Calculated properties

r²SCAN+rVV10 run on monoclinic NaPS3 (space group #6) finished: net magnetization = 0.00 μ_B/atom
r²SCAN run on TiPd3Zn2H (space group Cmmm) finished: E_form = -0.40 eV/atom
anisotropic Eliashberg theory in PBEsol run on trigonal BaLaAu2Sb2 (space group #164) finished: critical temperature within the anisotropic Migdal–Eliashberg formalism = 1.2 K
r²SCAN run on triclinic Cs8Zr4SbF21 (space group #1) finished: net magnetization = 0.00 μ_B/atom